[r2SCAN+rVV10] α-cristobalite SiO2(101) surface with 4.9 single silanols/nm², etch step (*O)SiF2(CH3) + HCl(g) → *OH + SiClF2(CH3)(g) (HCl breaking the last Si-O back bond), simulation box with 1.63 nm² in-plane area: change in the cell's outward dipole (after the step, with any gaseous product gone, from the surface before the step) = -0.14 e Å